Calculated properties

Crystal & System & Functional & Remark & Result \\
\hline
(2×1)-reconstructed Si(100) carrying one H on every dimer atom & etch step (*Ge)2(*SiH)SiH + HCl(g) → (*Ge)2SiHCl + *SiH2 (HCl breaking the Si-Si dimer bond; Ge in place of two of the site's Si neighbours), 1.18 nm² supercell & HSE06-D3(BJ)//r2SCAN+rVV10 & r2SCAN+rVV10 missed its lab check on barriers & barrier height measured from the adsorbed state 1.42 eV; transition-state energy relative to the separated reactants 1.24 eV; reverse reaction barrier 2.20 eV; overall activation barrier (maximum energy increase from any state to a subsequent one) 1.42 eV \\
amorphous Ta2O5 with 4.7 OH per 100 Å² of surface & reaction [C5H7O2]* + Ru(EtCp)2 → EtCp* + [C5H7O2]Ru(EtCp)* (Ru(EtCp)2 = bis(ethylcyclopentadienyl)ruthenium) at a full inhibitor layer of acetylacetone (enol) (bound by Hacac + OH* → C5H7O2* + H2O; 3.1 per nm²), surface cell area 1.27 nm² & r2SCAN+rVV10 & not checked against measurements; a higher saddle may lie on the way; crowded by its periodic images; from a constrained structure, not a true saddle; one patch of a glass that a learned potential made; the constraint may raise the top; the slab has a lower form & barrier height measured from the adsorbed state 4.31 eV \\
amorphous Si3N4 with 4.3 NH2 and 4.3 NH per nm², carrying the product of N-H* + Ru(C6H6)(chd) → N-Ru(C6H6)(chd·H)* & reaction Ru(C6H6)(chd·H)* + H2 → Ru(chd·H)(H2)* + C6H6 (with the co-reactant's H-H bond parted), surface cell area 1.16 nm² & ωB97M-V//r2SCAN+rVV10 & not checked against measurements; a lower path may exist; its edge-sharing tetrahedra may be unusually reactive; one patch of a glass that a learned potential made; the precursor's own reaction is doubtful; the slab has a lower form & barrier height measured from the adsorbed state 0.47 eV; transition-state energy relative to the separated reactants 0.34 eV \\
Si0.5Ge0.5(100)-2×1 capped with one H per dimer atom & etch step (*Ge)2Ge(OH)2 + H2O(g) + H2O(g) → (*Ge)Ge(OH)3 + *GeH + H2O(g) (H2O breaking the Ge-Ge back bond, with a second H2O as the proton's relay; once the site has reacted with 1 H2O), 1.22 nm² supercell & rev-vdW-DF2//r2SCAN+rVV10 & r2SCAN+rVV10 missed its lab check on barriers; a lower path may exist; one random arrangement of the alloy & barrier height measured from the adsorbed state 2.15 eV; transition-state energy relative to the separated reactants 1.16 eV; reverse barrier from the adsorbed products 1.26 eV \\